Simulation summary

(Ca, Mo)-codoped t-HfO2 (P42/nmc) with dopants on 3.12% and 3.12% of cation sites, respectively (stress-free, one quasi-random Hf30CaMoO64 cell) was studied in r2SCAN+rVV10, where its average transverse effective charge Z*_T of Ca equals 2.52 e, its average transverse effective charge Z*_T of Hf equals 5.27 e, its average transverse effective charge Z*_T of Mo equals 5.66 e and its average transverse effective charge Z*_T of O equals -2.60 e.